Compound; Symmetry; System; Method; Remark; Result; experiment
tetragonal Hg₃CdS₂Te₂; P4/mmm, #123; at 1.5 GPa; GGA-PBE; -; mean density of states in a window of roughly ±0.2 eV centred on E_F 0.487 states/eV per atom; -
tetragonal TiNbRu₄Al₂; P4/mmm, #123; -2% biaxial strain in the (001) plane; GGA-PBEsol; -; "mean density of states in a window of roughly ±0.2 eV centred on E_F 0.569 states/eV per atom; strain energy per atom 15.44 meV per atom; half-trace of the in-plane stress tensor (compression negative) -8.674 GPa"; -
monoclinic Te; C2/m, #12; -; GGA-PBEsol; doubtful: the k-mesh, or the interpolation on it, may be too coarse; "mean density of states in a window of roughly ±0.2 eV centred on E_F 0.399 states/eV per atom; average Fermi velocity 8.428 10⁵ m/s"; -
trigonal Si₂GeSn; P3m1, #156; +3% uniaxial strain along [11-20]; DFT-LDA; -; "mean density of states in a window of roughly ±0.2 eV centred on E_F 0.083 states/eV per atom; strain energy per atom 6.239 meV per atom; σ (uniaxial, tension positive) 2.910 GPa"; -
TiNbCo6; P4/mmm; +2% uniaxial strain along [001]; SCAN; -; mean density of states in a window of roughly ±0.2 eV centred on E_F 0.689 states/eV per atom; -
L12 MnPt3; Pm-3m; at 1.5 GPa; r²SCAN; -; "mean density of states in a window of roughly ±0.2 eV centred on E_F 0.709 states/eV per atom; average Fermi velocity 4.778 10⁵ m/s; spin polarisation in the vicinity of the Fermi level 21.32 %; max. atomic spin moment m_s 4.036 μ_B"; MnPt3 (Cu3Au type, Pm-3m) at ambient pressure: ordered moment = 3.64 μB (for Mn, ordered state)
NaAgH2O2; Pm; -; r²SCAN+D4; -; mean density of states in a window of roughly ±0.2 eV centred on E_F 0.019 states/eV per atom; -
orthorhombic Hf₂ZrTi₂N₅; Imm2, #44; +1.6% biaxial strain in the (100) plane, other dimensions held; DFT-LDA; -; "mean density of states in a window of roughly ±0.2 eV centred on E_F 0.378 states/eV per atom; strain energy per atom 11.74 meV per atom; half-trace of the in-plane stress tensor (compression negative) 10.64 GPa"; -
orthorhombic Ta₃Al₅; Pmmm, #47; +2.4% biaxial strain in the (010) plane, other dimensions held; GGA-PBE; -; "mean density of states in a window of roughly ±0.2 eV centred on E_F 0.505 states/eV per atom; strain energy per atom 17.99 meV per atom; half-trace of the in-plane stress tensor (compression negative) 6.950 GPa"; -
fcc Ag; -; -; RPBE; -; "mean density of states in a window of roughly ±0.2 eV centred on E_F 0.278 states/eV per atom; average Fermi velocity 14.07 10⁵ m/s"; -
Ir4SiGe3; R3; -; vdW-DF-cx; doubtful; mean density of states in a window of roughly ±0.2 eV centred on E_F 0.125 states/eV per atom; -
Pt2GeSi; Pmc21; +2% biaxial strain in the (001) plane; GGA-PBEsol; -; "mean density of states in a window of roughly ±0.2 eV centred on E_F 0.259 states/eV per atom; strain energy per atom 8.483 meV per atom; half-trace of the in-plane stress tensor (compression negative) 4.459 GPa"; -
NbTi2Al6; C222; -; PBEsol+SOC; -; mean density of states in a window of roughly ±0.2 eV centred on E_F 1.067 states/eV per atom; -
cubic PbNbO₃; Pm3̄m, #221; -; r²SCAN; -; mean density of states in a window of roughly ±0.2 eV centred on E_F 0.396 states/eV per atom; -
orthorhombic Ti₃MoN₂; Imm2, #44; -1.5% uniaxial strain along [010]; MS2; -; mean density of states in a window of roughly ±0.2 eV centred on E_F 0.647 states/eV per atom; -
Co3Ge2Se2; R-3m; +2.4% uniaxial strain along [0001], other dimensions held; GGA-PBEsol; -; "mean density of states in a window of roughly ±0.2 eV centred on E_F 0.682 states/eV per atom; strain energy per atom 5.000 meV per atom; σ (uniaxial, tension positive) 4.447 GPa"; -
tetragonal WPt₃; I4/mmm, #139; -2.25% biaxial strain in the (001) plane, other dimensions held; GGA-PBE; -; "mean density of states in a window of roughly ±0.2 eV centred on E_F 0.641 states/eV per atom; average Fermi velocity 4.693 10⁵ m/s; strain energy per atom 32.67 meV per atom; half-trace of the in-plane stress tensor (compression negative) -16.09 GPa"; -
monoclinic PtPdGeSi; Pm, #6; +1.6% uniaxial strain along [100]; r²SCAN; -; "mean density of states in a window of roughly ±0.2 eV centred on E_F 0.268 states/eV per atom; strain energy per atom 1.774 meV per atom; σ (uniaxial, tension positive) 2.355 GPa"; -
tetragonal KLaRu₂O₆; P4/mmm, #123; -3% biaxial strain in the (100) plane; GGA-PBEsol; -; "mean density of states in a window of roughly ±0.2 eV centred on E_F 0.543 states/eV per atom; max. atomic spin moment m_s 0.000 μ_B; strain energy per atom 29.70 meV per atom; half-trace of the in-plane stress tensor (compression negative) -14.65 GPa"; -
hexagonal HfN; P6₃mc, #186; -; revPBE; -; "mean density of states in a window of roughly ±0.2 eV centred on E_F 0.718 states/eV per atom; average Fermi velocity 4.074 10⁵ m/s"; -
TiOCl; -; nanosheet, +1.2% biaxial strain in its plane; GGA-PBEsol; -; "mean density of states in a window of roughly ±0.2 eV centred on E_F 0.507 states/eV per atom; strain energy per atom 1.657 meV per atom; average in-plane stress (tensile positive) 1.482 N/m"; -
Co2Ni2GeSi3; Pm; +1% uniaxial strain along [001]; GGA-PBEsol; -; "mean density of states in a window of roughly ±0.2 eV centred on E_F 0.347 states/eV per atom; strain energy per atom 0.642 meV per atom; σ (uniaxial, tension positive) 1.648 GPa"; -
monoclinic Hf₂VPtSi₄; Pm, #6; -; r²SCAN; -; mean density of states in a window of roughly ±0.2 eV centred on E_F 0.510 states/eV per atom; -
cubic PtGe; F4̄3m, #216; on the lattice of SnGe; GGA-PBE; -; "mean density of states in a window of roughly ±0.2 eV centred on E_F 0.578 states/eV per atom; average Fermi velocity 6.828 10⁵ m/s"; -
trigonal TiReS₃Te; P3m1, #156; -; GGA-PBE; -; mean density of states in a window of roughly ±0.2 eV centred on E_F 0.798 states/eV per atom; -
bcc V; -; at 1.5 GPa; GGA-PBEsol; -; "mean density of states in a window of roughly ±0.2 eV centred on E_F 1.695 states/eV per atom; average Fermi velocity 4.125 10⁵ m/s; m.p. 2239 K"; V (Im-3m) at ambient pressure: melting point = 1910 °C (>99% purity)
tetragonal BaAu₃Ga₄; P4/mmm, #123; -; GGA-PBE; -; mean density of states in a window of roughly ±0.2 eV centred on E_F 0.426 states/eV per atom; -
tetragonal Cu₂AlSe₂; I4/mmm, #139; -; GGA-PBEsol; -; "mean density of states in a window of roughly ±0.2 eV centred on E_F 0.376 states/eV per atom; direction-averaged Drude plasma frequency 4.264 eV; Drude ħω_p (ab-plane component) 4.188 eV; Drude plasma energy ħω_p along the c axis 4.411 eV; orientation-averaged ρλ product 15.99 10⁻¹⁶ Ω m²; resistivity–mean free path product in the basal plane 16.19 10⁻¹⁶ Ω m²"; -
cubic CoFe; Pm3̄m, #221; +2% uniaxial strain along [111]; RPBE; -; "mean density of states in a window of roughly ±0.2 eV centred on E_F 0.638 states/eV per atom; spin polarisation in the vicinity of the Fermi level -55.34 %; max. atomic spin moment m_s 2.894 μ_B"; unstrained CoFe (ordered CsCl type, Pm-3m): ordered moment = 3.05 μB (for Fe, approximate)
tetragonal LiLaBi₂; P4/nmm, #129; -; GGA-PBEsol; doubtful; mean density of states in a window of roughly ±0.2 eV centred on E_F 0.313 states/eV per atom; -
tetragonal WMoSe₆; P4/mmm, #123; -; r²SCAN; -; mean density of states in a window of roughly ±0.2 eV centred on E_F 0.714 states/eV per atom; -
hexagonal CuCd₄As₃; P6̄m2, #187; at 1 GPa; revPBE+D3; -; mean density of states in a window of roughly ±0.2 eV centred on E_F 0.312 states/eV per atom; -